With r2SCAN meta-GGA, we obtain for the C-S pair (interstitial C and S on Cu's site) in Cu (Fm-3m) (108-site supercell, 4.03 Å apart, sharing 1 host neighbour, C beside 6 Cu) a displacement of S from the ideal lattice site of 0.06 Å.
With r2SCAN meta-GGA, we obtain for the interstitial-substitutional O-S pair, with S replacing Al and displaced from the ideal lattice site, in aluminum (Fm3̄m) (108-site cell, pair separation 3.01 Å, 2 common host neighbours, O with 4 and S with 5 Al neighbours) a displacement of S from the ideal lattice site of 0.72 Å.